Compound; Symmetry; Case; Method; Remark; Result
Ag4TeSe5; I4/m; -; LAK; -; volume 24.0 Å³/atom
Sc5CoZn4; P4/mmm, No. 123; substitutional mercury impurity at the zinc site (HgZn) (8-fold site), site fraction 1/16; SOGGA; -; "density of states within about 0.4 eV of the Fermi level 0.778 states/eV per atom; spin polarisation near the Fermi level 0.77 %; largest spin moment on one atom 0.777 μB"
Ag2HgBr4; I-42m, No. 121; neutral silver vacancy defect (VAg), 35-atom cell, chemical potentials of the pure elements; r²SCAN+D4; doubtful: it includes the strain energy of another functional's geometry; defect formation energy 1.23 eV
YB; Cmcm, No. 63; (100) face, film thickness 8.8 Å; optB86b-vdW; -; work function 3.91 eV
MnFeGe; Pmmn, No. 59; -; DFT-LDA; -; net moment 1.59 μB/atom
FeNi5; Cmmm, No. 65; (010) face, film thickness 20.8 Å; DFT-LDA; -; work function 4.66 eV
RbAuC2; P4/mmm, No. 123; (110) face, film thickness 6.3 Å; HSE06 hybrid DFT; -; "mean distance to the nearest neighbour 1.912 Å; distance between the film's outermost nuclei 3.209 Å; shortest distance between two atoms 1.236 Å"
NbWAl10; P312, No. 149; substitutional cadmium impurity at the aluminum site (CdAl) (site 2 of 5), site fraction 1/40; r2SCAN meta-GGA; -; substitution energy 1.68 eV